formula & symmetry & system & method & substitution energy [eV] \\
\hline
Na$_2$RbCsS$_2$ & P4mm & Li substitutional on Na, 1 in 8 & r2SCAN+rVV10 & -0.2 \\